We ran TASK on a neutral O vacancy defect (Vac(O)) in LaZnSbO (#166) (32-atom cell) and found that its theoretical widest gap in the density of states around EF is 0.641 eV and its theoretical occupied-unoccupied gap is 0.641 eV.

When a neutral H interstitial in Zr6RuSn2 (P-62m) (27-atom cell) is calculated with GGA-PBEsol, the density of states within about 0.4 eV of the Fermi energy is 0.932 states/eV per atom.

When a neutral Te vacancy defect (Vac(Te)) in Pd5Te (#65) (36-atom cell) is calculated with HISS, the density of states within about 0.4 eV of the Fermi energy is 0.507 states/eV per atom.

We ran LDA on the (100) GaAlBAs3 surface (#44) (11.3 Å film) (remark: doubtful: it includes the strain energy of another functional's geometry) and found that its surface energy per unit area is 0.8 J/m².

When Ba2AlSiP (#11) is calculated with GGA-PBEsol, the E_form is -0.6 eV/atom.

When a neutral Cl vacancy defect (Vac(Cl)) in BeCu2Cl4 (#121) (35-atom cell, from the pure elements) is calculated with BEEF-vdW (remark: doubtful: it includes the strain energy of another functional's geometry), the ΔEf is 3.3 eV.

We ran GGA-PBEsol on Zn substituting for Pd (next to 12 Pd) in CoPd3 (P4/mmm) (1 in 24) (remark: doubtful) and found that its net μ_spin per cell is 22.75 μB.

When a Cd-for-Ag substitution (Cd(Ag)) in Zr5AgSn3 (#193) (1 in 4) is calculated with r²SCAN, the unit-cell parameter a is 8.740 angstrom, the lattice constant c is 5.936 angstrom, the average nearest-neighbor distance at the 8-coordinate dopant site is 2.928 angstrom and the change in cell volume per atom is 0.299 %.

When a Si-for-Ge substitution (Si(Ge)) in Cr3GeC (#63) (1 in 6) is calculated with HSEsol (remark: doubtful), the net μ_spin per cell is 24.15 μB.

When neutral Mn on the Zr site (Mn(Zr)) in CuMnZrS4 (#74) (28-atom cell) is calculated with r²SCAN, the density of states within about 0.4 eV of the Fermi energy is 0.330 states/eV per atom, the near-EF spin polarization is 91.84 %, the net μ_spin per cell is 19 μB and the maximum local spin moment is 3.954 μB.

We ran r²SCAN on Pb2CdS3 (Imm2) and found that its mh* (harmonic average over directions) is 0.563 m0.

When a slab cut parallel to the (100) plane of WPd3 (about 9 Å thick ({0001} on the underlying hexagonal axes)) is calculated with HSE12s, the work function Φ is 5.1 eV.

When a slab cut parallel to the (001) plane of Y2Sb (about 8 Å thick, with Lu for the outermost Y) is calculated with HSE06, the theoretical energy gap is 0.0 eV.

We ran r²SCAN on SnGeSeTe (R3m) (remark: doubtful) and found that its mh* (harmonic average over directions) is 0.187 m0.

When an Ag-for-Sn substitution (Ag(Sn)) in LN-type ZnSnO3 (1 in 8) is calculated with DD-r²SCANH, the net μ_spin per cell is 1 μB and the maximum local spin moment is 0.507 μB.

We ran rMS-RPBEl on neutral Al on the Ga site (Al(Ga)) in SrGa2Al6 (#123) (36-atom cell, from the pure elements) (remark: doubtful: it includes the strain energy of another functional's geometry) and found that its ΔEf is 0.5 eV.

We ran r²SCAN on a C-for-N substitution (C(N)) in P4N3Cl11 (#146) (1 in 6) and found that its net μ_spin per cell is 1 μB and its maximum local spin moment is 0.403 μB.

We ran r²SCAN on In3P2Sb (#36) and found that its E_form is -0.3 eV/atom.

When Cl substituting for Se (next to 4 Ca) in BaCa2MgSe4 (Cmcm) (1 in 16) is calculated with r²SCAN, the unit-cell parameter a is 4.272 angstrom, the lattice parameter b is 14.34 angstrom, the lattice constant c is 14.69 angstrom, the average nearest-neighbor distance at the 4-coordinate dopant site is 2.990 angstrom and the change in cell volume per atom is -0.560 %.

We ran r²SCAN+SOC on Ir2ZnGa (#123) and found that its E_form is -0.4 eV/atom.

We ran HSE06 on a Zn-for-Mg substitution (Zn(Mg)) in MgSeO4 (#62) (1 in 8) and found that its ΔE_sub is 3.0 eV.

When Sc4SnGeN (Cmcm) is calculated with PET-MAD-S 1.6 (machine-learned potential), the E_form is -1.2 eV/atom.

When a Sn-for-Bi substitution (Sn(Bi)) in a sheet of SiBiTe3 (1 in 6) is calculated with sX-LDA, the theoretical widest gap in the density of states around EF is 0.876 eV, the net μ_spin per cell is 1 μB and the maximum local spin moment is 0.192 μB.

When a Ga-for-Ni substitution (Ga(Ni)) (next to 4 Ni, 4 Pd and 4 Pt) in FePtPd3Ni3 (#115) (1 in 12) is calculated with r²SCAN, the density of states within about 0.4 eV of the Fermi energy is 0.867 states/eV per atom, the near-EF spin polarization is -62.20 %, the net μ_spin per cell is 26.44 μB and the maximum local spin moment is 3.437 μB.

We ran HSE06 on the (010) CuSn2As3 surface (#9) (6.2 Å film) (remark: doubtful: it includes the strain energy of another functional's geometry) and found that its surface energy per unit area is 0.6 J/m².

We ran HSE06 on Ni substituting for Ga (site 1 of 2) in Mg3Ga2Si3N8 (P-4) (1 in 4) (remark: doubtful: it includes the strain energy of another functional's geometry) and found that its ΔE_sub is 2.5 eV.

We ran GGA-PBEsol on a neutral Nb vacancy defect (Vac(Nb)) in Ba2GaNbO6 (#123) (40-atom cell) and found that its net μ_spin per cell is 5 μB and its maximum local spin moment is 0.478 μB.

We ran r²SCAN on the (010) CrFe2Rh3 surface (#65) (16.8 Å film) (remark: doubtful: it includes the strain energy of another functional's geometry) and found that its surface energy per unit area is 1.8 J/m².

We ran HSEsol on SbS2 (#12) and found that its theoretical energy gap is 1.4 eV.

When the (100) Ni7GaAs2 surface (#139) (3.6 Å film) is calculated with r²SCAN (remark: doubtful: the cells may differ in a second way, such as a distortion that only some of them made, so their differences needn't come from the stated change), the work function Φ is 4.6 eV.

We ran HSE06 on the (10-10) Mg2MnNi3 surface (#194) (8.4 Å film) and found that its net magnetization is 0.9 Bohr magnetons per atom.

We ran GGA-PBEsol on the (100) Zr3Cr2N5 surface (#12) (4.4 Å film) and found that its net magnetization is 0.3 Bohr magnetons per atom.